Computed values

A15 Mo₃Ge, Y substitutional on Mo (Y_{Mo}), 1/24 substitution / r²SCAN+SOC (remark: doubtful: it includes the strain energy of another functional's geometry) / substitution energy E_sub 1.1 eV
B2 CoGa, Pd substitutional on Co (Pd_{Co}), 1/16 substitution / r²SCAN+rVV10 (remark: doubtful: the cells may be in different spin or electronic states, so their differences needn't come from the stated change) / substitution energy E_sub -0.8 eV